1. F2 adsorbed on W(110)-(2×1)-O with 0.5 ML O in threefold hollows, coverage 0.88 per nm², reacted: split into 2 × F (on W), 1 F-F bond opened: RPBE (remark: not checked against measurements) reactive adsorption energy from the gas (negative if exothermic) -6.84 eV
2. CO2 adsorbed on aminated monoclinic HfO2(001), with 3.8 bridging NH2 and 3.8 bridging OH per nm², coverage 0.95 per nm², reacted: CH2NO2 (with NH2 from the surface, on Hf): HSE06-D3//r2SCAN+rVV10 (remark: not checked against measurements; the surface is metastable, as it has a lower form; other products may be lower) reactive adsorption energy from the gas (negative if exothermic) -1.20 eV
3. ZrCl4 on clean amorphous Al2O3, coverage 0.90 per nm², reacted: split into ZrCl3 (on Al and O) and Cl (on Al), 1 Zr-Cl bond opened: RPBE-D3//r2SCAN+rVV10 (remark: not checked against measurements; one small patch, and a learned potential made the glass; other products may be lower) reactive adsorption energy from the gas (negative if exothermic) -2.66 eV
4. XeF2 adsorbed on bare In0.5Ga0.5As(110), coverage 0.69 per nm², reacted: split into Xe (unbound), F (on Ga) and F (on As), 2 Xe-F bonds opened: RPBE-D3//r2SCAN+rVV10 (remark: the same calculation in r2SCAN+rVV10 missed its lab check; the alloy is an ordered stand-in; other products may be lower) reactive adsorption energy from the gas (negative if exothermic) -4.63 eV